Simulation summary

r²SCAN gives carbon in place of oxygen plus added hydrogen close to where amorphous Al2O3 meets the (001) surface of bixbyite-phase In2O3 (2.5 Å past interface 1 into the bixbyite In2O3) (remark: one site in one model; the defect moves or rebonds away from this site; an unsure charge correction; the passivant doesn't stay bonded at the defect; includes a wider rearrangement of the stack; its depth differs with its charge; not checked against measurements) a binding energy (positive if bound) relative to interstitial H 7.3 Å into the bixbyite In2O3 (Fermi level at the VBM of bixbyite In2O3) of 1.02 eV and a binding energy (positive if bound) relative to interstitial H 7.3 Å into the bixbyite In2O3 (Fermi level at mid-gap of bixbyite In2O3) of 1.02 eV.